Simulation summary

Calculations on HfSi$_{4}$Ti$_{2}$Zr (Pmmm) (at p = 20 GPa) with rSCAN yield a near-Fermi-level density of states (DOS, window half-width ≈ 0.2 eV) of 0.476 states/eV per atom. Calculations on Ba$_{2}$LaNbO$_{6}$ (Fm$\bar{3}$m) with BLYP yield a calculated bandgap energy of 3.0 eV. Calculations on ZrSi (Cmmm) with PBEsol yield a ΔH$_{f}$ of -0.6 eV per atom. As measured, ZrSi (phase not stated) has a formation enthalpy of -155 kJ/mol, or -0.802 eV/atom (298 K). Calculations on NiPS$_{3}$ (C2/m) ((001) in-plane biaxial strain of +1.5%, no out-of-plane cell relaxation) with LDA yield a net magnetization of 0.0 μ_B/atom. With AM05, we obtain for AlAs$_{3}$GaIn (P3m1) a bulk modulus B$_{0}$ of 63 GPa. Calculations on GaIn$_{3}$Se$_{2}$Te$_{2}$ (C2) (ε = -2.4% along [001], all other strain components zero) with LAK yield a calculated bandgap energy of 1.1 eV. Calculations on HfO$_{4}$V (R$\bar{3}$m) with CHGNet 0.3.0 (machine-learned potential) yield a C$_{11}$ of 300.0 GPa, a C$_{12}$ of 213.8 GPa, a C$_{13}$ of 221.0 GPa, a C$_{33}$ of 335.6 GPa and a C$_{44}$ of 120.4 GPa. With SevenNet-l3i5 (machine-learned potential), we obtain for a two-dimensional (2D) nanosheet of In$_{2}$SeTe (uniaxially strained in-plane by -1%, normal to a shortest lattice vector) an E$_{strain}$ of 0.401 meV per atom and a uniaxial stress (tension positive) of -0.330 N/m.